compound	space group	case	functional	result
TlCu₂InCl₆	R3̄	-2.25% uniaxial strain along [11-20], other dimensions held	HSE06	average nearest-neighbor distance 2.372 Å; shortest bond length from Cl to its first coordination sphere 2.246 Å; longest Cl–neighbour distance in the first coordination sphere 2.256 Å
ThSi2-type yttrium disilicide	I4₁/amd	+1% biaxial strain in the (110) plane, other dimensions held	r²SCAN	average nearest-neighbor distance 2.595 Å; shortest bond length from Si to its first coordination sphere 2.362 Å; longest Si–neighbour distance in the first coordination sphere 2.416 Å
ordered KAlI₀.₅Br₂.₅	P1	on the lattice of K2In2IBr5	GGA-PBEsol	average nearest-neighbor distance 2.756 Å; mean distance between the aluminum site and the 6 closest atoms 2.907 Å
Ba₂Pd₄AuBi₃	P4̄m2	on the lattice of Ba2Pd4AuSb3	r²SCAN	average nearest-neighbor distance 2.862 Å; average Bi-site bond length (first coordination sphere) 2.713 Å
Pd₇GeSi₆	P4/mmm	on the lattice of Co7GeSi6	GGA-PBEsol	average nearest-neighbor distance 2.394 Å; average Pd-site bond length (first coordination sphere) 2.456 Å
Na2Se	Pn-3m	on the lattice of Ag2Se	GGA-PBEsol	average nearest-neighbor distance 2.420 Å; mean distance between the sodium site and the 2 closest atoms 2.420 Å
silver aluminate	Pna2₁	+1% biaxial strain in the (001) plane, other dimensions held	r²SCAN	average nearest-neighbor distance 1.916 Å; shortest bond length from O to its first coordination sphere 1.761 Å; longest O–neighbour distance in the first coordination sphere 1.771 Å
LiH₃NBr	P2₁	on the lattice of LiH3NI	HSE06+D3	average nearest-neighbor distance 1.457 Å; mean distance between the bromine site and the 7 closest atoms 2.990 Å
HfNbPtS₆	P3m1	+2% uniaxial strain along [11-20], other dimensions held	r2SCAN+D3(BJ)	average nearest-neighbor distance 2.464 Å; shortest bond length from Hf to its first coordination sphere 2.510 Å; longest Hf–neighbour distance in the first coordination sphere 2.524 Å
CuZnO₂	P3m1	+2% uniaxial strain along [1-100], other dimensions held	r²SCAN	average nearest-neighbor distance 1.953 Å; shortest bond length from Zn to its first coordination sphere 1.959 Å; longest Zn–neighbour distance in the first coordination sphere 2.022 Å
ordered SnS₀.₄Se₀.₆	I4/mmm	on the lattice of Ge5S2Se3	r²SCAN	average nearest-neighbor distance 2.725 Å; mean distance between the tin site and the 6 closest atoms 2.768 Å
MnSn2	I4/mcm	+2.4% uniaxial strain along [001], other dimensions held	GGA-PBEsol	average nearest-neighbor distance 2.764 Å; shortest bond length from Sn to its first coordination sphere 2.784 Å; longest Sn–neighbour distance in the first coordination sphere 3.471 Å
Nb₄In₃	I4/mmm	on the lattice of Nb4Al3	r²SCAN	average nearest-neighbor distance 2.770 Å; mean distance between the indium site and the 10 closest atoms 2.889 Å
HfTi₂PtSe₈	P2/m	+1.2% shear strain between [100] and [010]	r2SCAN+rVV10	average nearest-neighbor distance 2.559 Å; shortest bond length from Hf to its first coordination sphere 2.628 Å; longest Hf–neighbour distance in the first coordination sphere 2.651 Å
C4H10N2O2	Pnma	+1.6% biaxial strain in the (100) plane, other dimensions held	HSE06+D3	average nearest-neighbor distance 1.111 Å; shortest bond length from O to its first coordination sphere 1.263 Å; longest O–neighbour distance in the first coordination sphere 1.263 Å
In4AlP4Sb	Imm2	on the lattice of In4AlAs4Sb	GGA-PBEsol	average nearest-neighbor distance 2.608 Å; mean distance between the phosphorus site and the 4 closest atoms 2.596 Å